First-principles data

## LiTl2GdCl6 in P-1
r2SCAN+rVV10 results
mean Bader charge (Li): 0.92 e
mean Bader charge (Tl): 0.79 e
mean Bader charge (Gd): 2.09 e
mean Bader charge (Cl): -0.76 e

## La2Rh3CuSn4 in P-4m2
r²SCAN results
mean Bader charge (La): 1.59 e
mean Bader charge (Rh): -1.09 e
mean Bader charge (Cu): -0.31 e
mean Bader charge (Sn): 0.10 e

## SrRu2O6 in P6_3/mcm
r²SCAN results
mean Bader charge (Sr): 1.71 e
mean Bader charge (Ru): 2.13 e
mean Bader charge (O): -0.99 e

## Hg3Te2Se in Imm2
r2SCAN+rVV10 results
mean Bader charge (Hg): 0.25 e
mean Bader charge (Te): -0.16 e
mean Bader charge (Se): -0.44 e

## VRh2Pd in P4/mmm
r²SCAN results
mean Bader charge (V): 1.28 e
mean Bader charge (Rh): -0.43 e
mean Bader charge (Pd): -0.43 e

## Sr2CaScSe4 in P2/m
r2SCAN+rVV10 results
mean Bader charge (Sr): 1.44 e
mean Bader charge (Ca): 1.46 e
mean Bader charge (Sc): 1.69 e
mean Bader charge (Se): -1.51 e

## Ca5Pd4Pt in P4/mmm
r²SCAN results
mean Bader charge (Ca): 1.34 e
mean Bader charge (Pd): -1.30 e
mean Bader charge (Pt): -1.49 e

## Sr2Pt3Sn4Ge in P-4m2
r²SCAN results
mean Bader charge (Sr): 1.44 e
mean Bader charge (Pt): -1.38 e
mean Bader charge (Sn): 0.41 e
mean Bader charge (Ge): -0.40 e

## Zr3FeGe3 in C2/m
r²SCAN results
mean Bader charge (Zr): 1.38 e
mean Bader charge (Fe): -0.25 e
mean Bader charge (Ge): -1.30 e

## Y3Sc3CuTe2 in P-62m
r²SCAN results
mean Bader charge (Y): 1.26 e
mean Bader charge (Sc): 0.87 e
mean Bader charge (Cu): -2.67 e
mean Bader charge (Te): -1.85 e

## ZrCrP in Pnma
r²SCAN results
mean Bader charge (Zr): 1.40 e
mean Bader charge (Cr): 0.42 e
mean Bader charge (P): -1.82 e

## BaSn(BO3)2 in R-3
r²SCAN results
mean Bader charge (Ba): 1.69 e
mean Bader charge (Sn): 2.69 e
mean Bader charge (B): 2.42 e
mean Bader charge (O): -1.53 e

## CrSiTe4 in C2/m
r2SCAN+rVV10 results
mean Bader charge (Cr): 0.95 e
mean Bader charge (Si): 0.70 e
mean Bader charge (Te): -0.41 e

## YPd4P2 in Cmmm
r²SCAN results
mean Bader charge (Y): 1.85 e
mean Bader charge (Pd): -0.28 e
mean Bader charge (P): -0.36 e

## CaIrF5 in C2/c
r²SCAN results
mean Bader charge (Ca): 1.71 e
mean Bader charge (Ir): 1.78 e
mean Bader charge (F): -0.70 e

## Ti2OsPdSb2 in I-42d
r²SCAN results
mean Bader charge (Ti): 1.45 e
mean Bader charge (Os): -1.52 e
mean Bader charge (Pd): -1.21 e
mean Bader charge (Sb): -0.08 e